Task: estimate the r²SCAN result for the 119Sn Mössbauer spectrum of γ-Cu$_3$Sn.
Answer: Sn isomer shift relative to CaSnO$_3$ or SnO$_2$ 1.51 mm/s and Mössbauer quadrupole splitting of tin 0.00 mm/s